DFT results

Mo–Cl bond scission in surface-bound Mo((CH3)3CN)2Cl2, yielding Mo((CH3)3CN)2Cl* and Cl*, on a (110) molybdenum surface with 11.4 coadsorbed O atoms per nm², surface cell area 1.75 nm² by harmonic transition-state theory on r²SCAN+rVV10//rev-vdW-DF2 (remark: the same calculation in rev-vdW-DF2 missed its lab check on clean surfaces' barriers; the layer rearranges into a higher form than its reference, and a lower one may exist; it may split as it lands; the layer has a lower arrangement that the search missed; the barrier may be too high, as the path starts above the reactants' lowest state; may be too fast, as any rise to the separated fragments isn't counted) → log10(kf/s⁻¹) at 200 °C 3.3, log10(kf/s⁻¹) at 300 °C 5.2, log10(kf/s⁻¹) at 400 °C 6.6
reaction Ir(EtCp)(chd)* → Ir(cyclo[C(CHCH3)CHCHCHCH])(chd)* + H* on Ir(211) precovered with 7.7 O per nm², 1.82 nm² cell, chd: 1,3-cyclohexadiene by harmonic transition-state theory on optB88-vdW//rev-vdW-DF2 (remark: the same calculation in rev-vdW-DF2 missed its lab check on clean surfaces' barriers; an adsorbate's ring lies on the surface, and has nearly left its metal; DFT didn't follow the whole path; may be too fast, as any rise to the separated fragments isn't counted) → log10(kf/s⁻¹) at 200 °C 4.7, log10(kf/s⁻¹) at 300 °C 6.2, log10(kf/s⁻¹) at 400 °C 7.2